Calculated properties

r2SCAN meta-GGA predicts that an In atom (bonded to 6 O; 2.85 Å from the defect) at interstitial H (charge +1; as a hydroxyl; nearest metals In at 2.6 Å, In at 2.6 Å, In at 2.7 Å, In at 2.8 Å and In at 2.8 Å) in amorphous In-Zn oxide (In:Zn = 1:1) (remark: not checked against measurements; a learned potential made the glass; includes a lasting rearrangement of the glass; without the cell's charged background, about 0.2 eV higher per unit of positive charge; with the core hole its sign may differ) has an initial-state In 1s binding-energy shift (relative to its element's mean in the defect-free film) of -0.13 eV and an initial-state In 1s binding-energy shift (relative to the same atom without the defect) of -0.17 eV.